DFT results

CH2C(O)CHCHCHC(a) → CH2C(O)CCHCHC(a) + H(a) on the Pt(111) facet | harmonic transition-state theory on rev-vdW-DF2 (remark: this method missed its lab check on barriers) | log10 kf(200 °C) in s⁻¹: 7.4 | log10 kf(300 °C) in s⁻¹: 8.6 | log10 kf(400 °C) in s⁻¹: 9.4 | log₁₀(k_−1/s⁻¹), reverse step, per site with θ = 1 for each reacting adsorbate, T = 300 °C: 7.8
reaction Ru(CH2CHCH2)2(cod)* + O* → Ru(CH2CHCH2)2* + cyclo[CH(O)CH2CH2CHCHCH2CH2CH]* on Ru(0001) precovered with 7.5 O per nm², 1.59 nm² cell, cod: 1,5-cyclooctadiene | harmonic transition-state theory on r2SCAN+rVV10//rev-vdW-DF2 (remark: the same calculation in rev-vdW-DF2 missed its lab check on clean surfaces' barriers; only an estimate, as no saddle converged; may be too fast, as any rise to the separated fragments isn't counted) | base-10 logarithm of the per-site forward rate constant in s⁻¹ at 200 °C and unit coverages: -21.9 | base-10 logarithm of the per-site forward rate constant in s⁻¹ at 300 °C and unit coverages: -15.5 | base-10 logarithm of the per-site forward rate constant in s⁻¹ at 400 °C and unit coverages: -11.0
*N2H4 → *NH2NH + *H on CH2CHCH2*-precovered Mo(321), 2.7 CH2CHCH2* nm⁻², slab cell with a surface area of 1.11 nm² | harmonic transition-state theory on rev-vdW-DF2 (remark: this method missed its lab check on clean surfaces' barriers; the layer rearranges into a higher form than its reference, and a lower one may exist) | log10 kf(200 °C) in s⁻¹: 9.9 | log10 kf(300 °C) in s⁻¹: 10.4 | log10 kf(400 °C) in s⁻¹: 10.7
reaction Ru(Me-amd)2(CO)2* → Ru(Me-amd)(CO)2* + Me-amd* on Al-terminated RuAl(100) precovered with 4.3 C2H5 per nm², 1.61 nm² cell, Me-amd: N,N'-dimethylacetamidinate | harmonic transition-state theory on optB88-vdW//rev-vdW-DF2 (remark: the same calculation in rev-vdW-DF2 missed its lab check on clean surfaces' barriers; the barrier may be too high, as the path starts above the reactants' lowest state; only an estimate, as no saddle converged; may be too fast, as any rise to the separated fragments isn't counted) | log10 kf(200 °C) in s⁻¹: -9.2 | log10 kf(300 °C) in s⁻¹: -6.0 | log10 kf(400 °C) in s⁻¹: -3.8 | log10(sr) at 300 °C, with sr the reactive sticking coefficient without blocking by the layer: -15.5
formation of Mo(NH)(PF3)2* and PF3* from Mo(NH)(PF3)3* on the Mo/N-terminated (001) facet of β-phase Mo2N | harmonic transition-state theory on RPBE//rev-vdW-DF2 (remark: only an estimate, as no saddle converged) | log10 kf(200 °C) in s⁻¹: 7.3 | log10 kf(300 °C) in s⁻¹: 8.2 | log10 kf(400 °C) in s⁻¹: 8.9 | log₁₀(k_−1/s⁻¹), reverse step, per site with θ = 1 for each reacting adsorbate, T = 300 °C: 9.2
dissociation of Ir(cyclo[C(CH2)CHCHCHCH])(COD)* into Ir(COD)* and cyclo[C(CH2)CHCHCHCH]* on the Ir(111) surface, cod: 1,5-cyclooctadiene | harmonic transition-state theory on optB88-vdW//rev-vdW-DF2 (remark: the same calculation in rev-vdW-DF2 missed its lab check on barriers; an adsorbate's ring lies on the surface, and has nearly left its metal) | log10 kf(200 °C) in s⁻¹: 9.4 | log10 kf(300 °C) in s⁻¹: 10.2 | log10 kf(400 °C) in s⁻¹: 10.7
reaction Hf(N(CH3)2)2Cp(NH)* → Hf(HN(CH3)2)(N(CH3)2)CpN* on Hf/N-terminated HfN(100) | harmonic transition-state theory on optB88-vdW//rev-vdW-DF2 (remark: the same calculation in rev-vdW-DF2 missed its lab check on barriers; the barrier may be far too high, as the path may not begin at the reactant's lowest pose; further bonds break past the saddle) | log10 kf(200 °C) in s⁻¹: -10.8 | log10 kf(300 °C) in s⁻¹: -6.5 | log10 kf(400 °C) in s⁻¹: -3.4 | log10 kb(300 °C) in s⁻¹, backward reaction: 1.5
the reaction SiH2Cl2* → SiH2Cl* + Cl* on Ni/Si-terminated NiSi(111) precovered with 8.6 CO per nm², 1.16 nm² cell | harmonic transition-state theory on RPBE//rev-vdW-DF2 (remark: the surface itself rearranges; the barrier may be too high, as the path starts above the reactants' lowest state; the layer rearranges into a higher form than its reference, and a lower one may exist; the reactant is unbound in this method, so this means little) | log10 kf(200 °C) in s⁻¹: -29.4 | log10 kf(300 °C) in s⁻¹: -22.3 | log10 kf(400 °C) in s⁻¹: -17.2
reaction Al(C2H5)2(acac)* → Al(C2H5)(acac)* + C2H5* on Al/Cu-terminated θ-CuAl2(101), acac: acetylacetonate | harmonic transition-state theory on optB88-vdW//rev-vdW-DF2 (remark: the same calculation in rev-vdW-DF2 missed its lab check on barriers; the saddle has no imaginary mode on a rigid slab; the surface itself rearranges; the barrier may be too low, as DFT didn't follow the whole path; the barrier may be far too high, as the path may not begin at the reactant's lowest pose) | log10 kf(200 °C) in s⁻¹: 1.6 | log10 kf(300 °C) in s⁻¹: 3.4 | log10 kf(400 °C) in s⁻¹: 4.7 | log₁₀(k_−1/s⁻¹), reverse step, per site with θ = 1 for each reacting adsorbate, T = 300 °C: -1.9 | reactive sticking coefficient at 300 °C (log10): -5.0
HF* → F* + H* on tetragonal MoSi2(112), Si termination, F precoverage 16.9 nm⁻², slab cell with a surface area of 1.24 nm² | harmonic transition-state theory on r2SCAN+rVV10//rev-vdW-DF2 (remark: the same calculation in rev-vdW-DF2 missed its lab check on clean surfaces' barriers; the surface itself rearranges; the layer has a lower arrangement that the search missed; the barrier may be too high, as the path starts above the reactants' lowest state; the layer rearranges into a higher form than its reference, and a lower one may exist; may include a further rebuilding of the surface) | log10 kf(200 °C) in s⁻¹: 2.7 | log10 kf(300 °C) in s⁻¹: 4.2 | log10 kf(400 °C) in s⁻¹: 5.2
reaction Zr(CH3NCH2)(N(CH3)2)3* → Zr(N(CH3)2)3* + CH3NCH2* on Al-terminated D023-ZrAl3(110) | harmonic transition-state theory on r2SCAN+rVV10//rev-vdW-DF2 (remark: the same calculation in rev-vdW-DF2 missed its lab check on barriers) | log10 kf(200 °C) in s⁻¹: 3.1 | log10 kf(300 °C) in s⁻¹: 4.7 | log10 kf(400 °C) in s⁻¹: 5.8 | log₁₀(k_−1/s⁻¹), reverse step, per site with θ = 1 for each reacting adsorbate, T = 300 °C: 5.7
the reaction Ti(CH2)(CH3)Cp2* → Ti(CH3)Cp2* + CH2* on Si-terminated C49-TiSi2(021) (axes a < c < b) | harmonic transition-state theory on rev-vdW-DF2 (remark: this method missed its lab check on barriers) | log10 kf(200 °C) in s⁻¹: 3.9 | log10 kf(300 °C) in s⁻¹: 5.4 | log10 kf(400 °C) in s⁻¹: 6.4 | log₁₀(k_−1/s⁻¹), reverse step, per site with θ = 1 for each reacting adsorbate, T = 300 °C: 7.3
reaction CoCp(CO)2* → CoCp(CO)* + CO* on Si-terminated CoSi2(111) precovered with 2.7 N(CH3)2 per nm², slab cell with a surface area of 1.49 nm² | harmonic transition-state theory on rev-vdW-DF2 (remark: this method missed its lab check on clean surfaces' barriers; may be too fast, as any rise to the separated fragments isn't counted) | log10 kf(200 °C) in s⁻¹: 8.1 | log10 kf(300 °C) in s⁻¹: 9.0 | log10 kf(400 °C) in s⁻¹: 9.6 | log10(sr) at 300 °C, with sr the reactive sticking coefficient without blocking by the layer: -0.1
Ti(CH3)Cl3* + H* -> TiCl3* + CH4* step on the Al-terminated Al3Ti(110) slab | harmonic transition-state theory on optB88-vdW//rev-vdW-DF2 (remark: the same calculation in rev-vdW-DF2 missed its lab check on barriers; the barrier may be far too high, as the path may not begin at the reactant's lowest pose) | base-10 logarithm of the per-site forward rate constant in s⁻¹ at 200 °C and unit coverages: 3.4 | base-10 logarithm of the per-site forward rate constant in s⁻¹ at 300 °C and unit coverages: 5.2 | base-10 logarithm of the per-site forward rate constant in s⁻¹ at 400 °C and unit coverages: 6.5 | log₁₀(k_−1/s⁻¹), reverse step, per site with θ = 1 for each reacting adsorbate, T = 300 °C: 1.0
the reaction TiBr4* + SiCl3* → TiBr3* + SiBrCl3* on Si-terminated TiSi(210) (axes b < c < a) | harmonic transition-state theory on rev-vdW-DF2 (remark: this method missed its lab check on barriers; only an estimate, as no saddle converged) | base-10 logarithm of the per-site forward rate constant in s⁻¹ at 200 °C and unit coverages: -3.0 | base-10 logarithm of the per-site forward rate constant in s⁻¹ at 300 °C and unit coverages: 0.0 | base-10 logarithm of the per-site forward rate constant in s⁻¹ at 400 °C and unit coverages: 2.1 | log₁₀(k_−1/s⁻¹), reverse step, per site with θ = 1 for each reacting adsorbate, T = 300 °C: 13.1
the reaction CH2CH(CH2)O* → CH2CH(CH)O* + H* on Rh(100) | harmonic transition-state theory on RPBE//rev-vdW-DF2 | log10 kf(200 °C) in s⁻¹: 6.2 | log10 kf(300 °C) in s⁻¹: 7.4 | log10 kf(400 °C) in s⁻¹: 8.3 | log₁₀(k_−1/s⁻¹), reverse step, per site with θ = 1 for each reacting adsorbate, T = 300 °C: 8.0
SiBrCH3* fragmentation step giving CH3* + SiBr* on an W(110) slab | harmonic transition-state theory on rev-vdW-DF2 (remark: this method missed its lab check on barriers; the path may rise further; only an estimate, as no saddle converged) | log10 kf(200 °C) in s⁻¹: 11.1 | log10 kf(300 °C) in s⁻¹: 11.5 | log10 kf(400 °C) in s⁻¹: 11.8 | log₁₀(k_−1/s⁻¹), reverse step, per site with θ = 1 for each reacting adsorbate, T = 300 °C: -16.5
NH3_ads + F_ads → NH2_ads + HF_ads on mixed Al/Cu-terminated η2-CuAl(001) (b < c < a) | harmonic transition-state theory on optB88-vdW//rev-vdW-DF2 (remark: the same calculation in rev-vdW-DF2 missed its lab check on barriers; a lower minimum lies just before the saddle) | base-10 logarithm of the per-site forward rate constant in s⁻¹ at 200 °C and unit coverages: -6.0 | base-10 logarithm of the per-site forward rate constant in s⁻¹ at 300 °C and unit coverages: -2.8 | base-10 logarithm of the per-site forward rate constant in s⁻¹ at 400 °C and unit coverages: -0.6
the reaction Al(Me-amd)(C2H5)* → Al(C2H5)* + Me-amd* on Al-terminated NiAl(100), Me-amd: N,N'-dimethylacetamidinate | harmonic transition-state theory on r2SCAN+rVV10//rev-vdW-DF2 (remark: the same calculation in rev-vdW-DF2 missed its lab check on barriers) | log10 kf(200 °C) in s⁻¹: 4.1 | log10 kf(300 °C) in s⁻¹: 5.8 | log10 kf(400 °C) in s⁻¹: 7.1 | log₁₀(k_−1/s⁻¹), reverse step, per site with θ = 1 for each reacting adsorbate, T = 300 °C: 4.7
HCHO(ads) → HCO(ads) + H(ads) on Si-terminated Mo5Si3(110) | harmonic transition-state theory on r2SCAN+rVV10//rev-vdW-DF2 (remark: the same calculation in rev-vdW-DF2 missed its lab check on barriers) | log10 kf(200 °C) in s⁻¹: 4.9 | log10 kf(300 °C) in s⁻¹: 6.4 | log10 kf(400 °C) in s⁻¹: 7.5 | log₁₀(k_−1/s⁻¹), reverse step, per site with θ = 1 for each reacting adsorbate, T = 300 °C: 7.4 | reactive sticking coefficient at 300 °C (log10): 0.0
the reaction SiH2I* → SiH2* + I* on Sc/Si-terminated ScSi(010) (axes c < a < b) | harmonic transition-state theory on r2SCAN+rVV10//rev-vdW-DF2 (remark: the same calculation in rev-vdW-DF2 missed its lab check on barriers; a bond is so stretched that an adsorbate may be little more than its pieces) | log10 kf(200 °C) in s⁻¹: 11.8 | log10 kf(300 °C) in s⁻¹: 12.0 | log10 kf(400 °C) in s⁻¹: 12.2
the reaction CO2* → CO* + O* on Si-terminated tetragonal WSi2(112) precovered with 12.9 O per nm², 1.24 nm² cell | harmonic transition-state theory on r2SCAN+rVV10//rev-vdW-DF2 (remark: the same calculation in rev-vdW-DF2 missed its lab check on clean surfaces' barriers; the surface itself rearranges; the layer rearranges into a higher form than its reference, and a lower one may exist; may include a further rebuilding of the surface) | log10 kf(200 °C) in s⁻¹: 0.2 | log10 kf(300 °C) in s⁻¹: 2.6 | log10 kf(400 °C) in s⁻¹: 4.2 | log₁₀(k_−1/s⁻¹), reverse step, per site with θ = 1 for each reacting adsorbate, T = 300 °C: -3.5 | log10(sr) at 300 °C, with sr the reactive sticking coefficient without blocking by the layer: -4.4
reaction SiH3CH3* → SiH2CH3* + H* on Si-terminated MnP-type RhSi(011) (axes b < a < c) precovered with 4.4 PF3 per nm², slab cell with a surface area of 1.58 nm² | harmonic transition-state theory on optB88-vdW//rev-vdW-DF2 (remark: the same calculation in rev-vdW-DF2 missed its lab check on clean surfaces' barriers) | log10 kf(200 °C) in s⁻¹: 8.5 | log10 kf(300 °C) in s⁻¹: 8.8 | log10 kf(400 °C) in s⁻¹: 9.1 | log₁₀(k_−1/s⁻¹), reverse step, per site with θ = 1 for each reacting adsorbate, T = 300 °C: 8.3
SiHCl2–H bond-breaking step SiH2Cl2* → SiHCl2* + H* on Si-terminated NbSi2(10-12) with 7.8 CH3O nm⁻² preadsorbed, slab cell with a surface area of 1.53 nm² | harmonic transition-state theory on rev-vdW-DF2 (remark: this method missed its lab check on clean surfaces' barriers; the surface itself rearranges; an adsorbed state may be short-lived; it may split as it lands; the saddle has no imaginary mode on a rigid slab; the layer rearranges into a higher form than its reference, and a lower one may exist) | log10 kf(200 °C) in s⁻¹: -3.7 | log10 kf(300 °C) in s⁻¹: -1.3 | log10 kf(400 °C) in s⁻¹: 0.4